Simulation summary

At the r2SCAN+rVV10//rev-vdW-DF2 level, the reaction Cu(hfac)* → Cu(CF3C(O)CC(CF3)O)* + H* on Al/Cu-terminated θ-CuAl2(101) (hfac: hexafluoroacetylacetonate) (remark: this method puts whole depositions too far uphill) shows a reaction energy for separately adsorbed reactants and products of 0.45 eV.
At the optB88-vdW//rev-vdW-DF2 level, the reaction Rh(CH2CHCH2)* → Rh* + CH2CHCH2* on Si-terminated MnP-type RhSi(011) (axes b < a < c) precovered with 15.2 Si per nm² (1.58 nm² cell) (remark: this method puts whole depositions too far uphill) shows a reaction energy for separately adsorbed reactants and products of -0.08 eV.
At the optB88-vdW//rev-vdW-DF2 level, scission of surface-bound CHC(C)CC into surface-bound CCCC and CH on the Al/Ru termination of RuAl(110) (remark: not checked against measurements) shows a reaction energy for separately adsorbed reactants and products of -0.85 eV.
At the r2SCAN+rVV10 level, the reaction Al-O + NH3 → Al-NH2 + H-O of one molecule with one Al-O bond in a-Al3O3N (lowest value found among bonds of this type) (remark: this method missed its lab check on reaction energies; a learned potential made the glass; the search is unsure in glasses with a metal; the attacked bond doesn't fully break) shows a ΔE_r with respect to the isolated gas molecule and the empty glass host (exothermic if < 0) of 0.06 eV.
According to RPBE//rev-vdW-DF2, the reaction N2H4* → 2 NH2* on Ir(111) precovered with 1.2 (EtCp) per nm² (1.61 nm² cell) (remark: not checked against measurements) has a reaction energy for separately adsorbed reactants and products of -0.85 eV.
According to RPBE//rev-vdW-DF2, the dissociation of adsorbed SiHCl3 into adsorbed SiHCl2 and Cl on PF3-precovered Ni/Si-terminated NiSi(111) (2.6 PF3/nm²) (slab area 1.16 × 10⁻¹⁴ cm² per cell) (remark: not checked against measurements) has a reaction energy for separately adsorbed reactants and products of -0.58 eV.
At the r2SCAN+rVV10//rev-vdW-DF2 level, H2* + I* → HI* + H* on an Si/Ti-terminated Ti5Si3(0001) slab (remark: not checked against measurements; run without spin, with rev-vdW-DF2's change with spin added; the program warned about an electronic state) shows a reaction energy for separately adsorbed reactants and products of 1.20 eV.
At the r2SCAN on r2SCAN+rVV10 geometries level, the reaction B-N + H2S → B-SH + H-N of one molecule with one B-N bond in amorphous sp²-bonded BN (at one 1.51 Å bond picked as typical, with the attacked B bonded to 3 N, and the leaving N to 3 B at angles of 102° and 125° to the bond) (remark: the same calculation in r2SCAN+rVV10 missed its lab check on reaction energies; the glass is a bond-switching model; other bonds change too) shows a ΔE_r with respect to the isolated gas molecule and the empty glass host (exothermic if < 0) of 1.35 eV.
At the ωB97M-V//r2SCAN+rVV10 level, the ligand transfer Cl* + Si(CH3)3(NMe2) → NMe2* + SiCl(CH3)3, which hands NMe2 to a top Hf atom (originally bonded to 4 O and 3 Cl) on chlorinated monoclinic HfO2(-111), with 9.2 Cl per nm² (1.31 nm² cell) (remark: not checked against measurements; includes the strain of a crowded layer) shows a reaction energy from the separated reactants to the separated products, in the surface's lowest form found of 0.93 eV.
At the rev-vdW-DF2 level, the dissociation of SiHF2* into SiHF* and F* on the Si-terminated HfSi(210) surface (lattice parameters b < c < a) (remark: not checked against measurements) shows a reaction energy for separately adsorbed reactants and products of -0.24 eV.
According to HSE06-D3(BJ)//r2SCAN+rVV10, the ligand transfer O* + MoF6 → O-MoF5* + F*, which hands F to a top Mg atom (originally bonded to 5 O) on MgO(100) at zero adsorbate coverage (periodic surface cell, 1.41 nm² in area) (remark: not checked against measurements; includes a rearrangement of the surface; its electronic state is in doubt; the path was followed in a higher electronic state) has a reaction energy referenced to the separated reactants of -0.87 eV.
According to RPBE//rev-vdW-DF2, dissociation of adsorbed CH3CH2CHC into CH3CHCHC* and H* on Al-terminated Ni2Al3(10-11) (remark: not checked against measurements) has a reaction energy for separately adsorbed reactants and products of 0.00 eV.
At the HSE06-D3(BJ)//r2SCAN+rVV10 level, the reaction H* + H* → H2(g) (recombinative desorption; both atoms leave one Si atom) with both atoms from the first of two neighbouring top atoms that aren't dimerised (SiH-H and SiH-H) on H-terminated Si(001)-(2×1) under −1.5% biaxial strain (slab model with a 2.29 nm² lateral cell) (remark: not checked against measurements) shows a surface reaction energy excluding product desorption of 1.83 eV.
At the RPBE//rev-vdW-DF2 level, CH2CHCH2O(a) → CH2CHCH2(a) + O(a) on the Ni(111) facet (remark: not checked against measurements) shows a reaction energy for separately adsorbed reactants and products of -0.55 eV.
According to HSE06-D3(BJ)//r2SCAN+rVV10, the reaction AlCl3(g) → AlCl2* + Cl* (dissociative adsorption; AlCl2 goes to the C atom and Cl to the Si atom) at two bonded surface atoms (bare Si and bare C) on otherwise H-passivated 4H-SiC (11-20) surface (simulation box cross-sectional area: 1.07 nm2) (remark: not checked against measurements) has a reaction energy ΔE_r with respect to the isolated reactants of -3.32 eV.
At the r2SCAN+rVV10//rev-vdW-DF2 level, the reaction AlH2(N(CH3)2)* → AlH(N(CH3)2)* + H* on Al-terminated D023-ZrAl3(110) (remark: this method puts whole depositions too far uphill) shows a reaction energy for separately adsorbed reactants and products of 0.16 eV.
At the r2SCAN on r2SCAN+rVV10 geometries level, the reaction Si-CH3 + CH3OH → Si-OCH3 + CH4 of one molecule with one Si-CH3 bond in porous organosilicate glass (SiCOH) with a CH3:Si ratio of 2:3 (Si27C18O45H54 model) (3-bond average, typical sites) (remark: the same calculation in r2SCAN+rVV10 missed its lab check on reaction energies; the glass is a bond-switching model) shows an energy change on reaction (starting from the free gas and the empty glass, by-product lost to the gas phase, negative if energetically favoured) of -1.18 eV.
According to PBE0-D3(BJ) on r2SCAN+rVV10 geometries, the reaction Zn-O + HBr → Zn-Br + H-O of one molecule with one Zn-O bond in a-InGaZnO4 (representative Zn–O bond of 1.97 Å, attacked Zn 4-coordinated by O, leaving O bonded to 1 Zn, 1 Ga and 2 In at 104°, 106° and 112° to the bond) (remark: the same calculation in r2SCAN+rVV10 missed its lab check on reaction energies; a learned potential made the glass; other bonds change too; the search is unsure in glasses with a metal; the molecule falls apart with no barrier; includes a lasting rearrangement of the glass) has a ΔE_r with respect to the isolated gas molecule and the empty glass host (exothermic if < 0) of 0.85 eV.
At the r2SCAN+rVV10//rev-vdW-DF2 level, the reaction MoOBr3* → MoBr3* + O* on Si-terminated Mo5Si3(110) (remark: this method puts whole depositions too far uphill) shows a reaction energy for separately adsorbed reactants and products of -1.34 eV.
According to rev-vdW-DF2, the reaction N2H4* → NH2NH* + H* on Mo(321) precovered with 7.2 Cl per nm² (1.11 nm² cell) (remark: not checked against measurements) has a reaction energy for separately adsorbed reactants and products of -0.56 eV.
At the RPBE//rev-vdW-DF2 level, the reaction AlH2(Me-amd)* → AlH2* + Me-amd* on Al/Cu-terminated η2-CuAl(001) (axes b < c < a) (Me-amd: N,N'-dimethylacetamidinate) (remark: this method puts whole depositions too far uphill) shows a reaction energy for separately adsorbed reactants and products of -0.49 eV.
According to optB88-vdW//rev-vdW-DF2, Si3H8* → SiH3SiH2SiH2* + H* over Si-terminated CoSi2(111) in the presence of 1.3 iPr-amd per nm² (1.49 nm² cell, iPr-amd: N,N'-diisopropylacetamidinate) (remark: not checked against measurements) has a reaction energy for separately adsorbed reactants and products of -0.74 eV.
At the PBE0-D3(BJ) on r2SCAN+rVV10 geometries level, the reaction Si-O + H2S → Si-SH + H-O of one molecule with one Si-O bond in CH2-bridged OSG (SiCOH) with CH2 at 25% of the bridging sites (modeled as Si32C16O48H32) (site selected for a low-energy activated complex, Si–O distance 1.64 Å, first shell of 3 O and 1 C for the attacked Si and 2 Si for the leaving O, Si–O–Si = 135°) (remark: the same calculation in r2SCAN+rVV10 missed its lab check on reaction energies; the glass is a bond-switching model) shows a ΔE_r with respect to the isolated gas molecule and the empty glass host (exothermic if < 0) of 0.62 eV.
According to rev-vdW-DF2//r2SCAN+rVV10, the ligand transfer F* + SiCl4 → Cl* + SiFCl3, which hands Cl to a top Hf atom (originally bonded to 6 F; already with 2 Cl in place of as many F) on HfF4(100) (1.52 nm² cell) (remark: not checked against measurements; other bonds change too) has an E_rxn, isolated reactants to isolated products of 0.41 eV, an E(adsorbed products) − E(separated reactants) of -0.20 eV and an energy to desorb the gaseous product of 0.61 eV.